PBEsol on HSE06 geometries gives the germanium–oxygen complex (Ge_Al–O_i) in sapphire (aluminum oxide) (charge 0, spin 1/2, about C1 symmetry, nucleus: Al with 7 O at 1.85 to 2.15 Å, 1.87 Å from the atom with the most spin) (remark: this charge is never the stable one; the isotropic part lacks core polarization) an a_iso(²⁷Al) of -21.3 MHz and a b(²⁷Al) = (A∥ − A_iso)/2 of 0.95 MHz.

HSE06 predicts that Ca on Al's site next to Li on Al's site in wurtzite AlN (P63mc) (charge 0, spin 1/2, about C1 symmetry, nucleus: Al with 4 N at 1.84 to 1.99 Å, 1.99 Å from the atom with the most spin) (remark: the isotropic part lacks core polarization) has an a_iso(²⁷Al) of -4.82 MHz and a b(²⁷Al) = (A∥ − A_iso)/2 of 1.88 MHz.